* Co–Nb pair (neutral atoms, isolated), most stable electronic state found, E = 0 for the dissociated atoms: scalar-relativistic PBE0 (remark: not checked against measurements) potential energy of interaction with the atoms 0.6 Å apart 983.7 eV, potential energy of interaction with the atoms 0.7 Å apart 530.0 eV, potential energy of interaction with the atoms 0.8 Å apart 292.4 eV, potential energy of interaction with the atoms 0.9 Å apart 167.3 eV, potential energy of interaction with the atoms 1 Å apart 98.09 eV, potential energy of interaction with the atoms 1.1 Å apart 57.44 eV
* Fe–Cs pair (neutral atoms, isolated), most stable electronic state found, E = 0 for the dissociated atoms: scalar-relativistic CCSD(T) (remark: not checked against measurements) potential energy of interaction with the atoms 1.5 Å apart 18.46 eV, potential energy of interaction with the atoms 1.6 Å apart 12.15 eV, potential energy of interaction with the atoms 2 Å apart 2.615 eV, potential energy of interaction with the atoms 2.2 Å apart 1.169 eV, potential energy of interaction with the atoms 2.4 Å apart 0.459 eV, potential energy of interaction with the atoms 2.6 Å apart 0.079 eV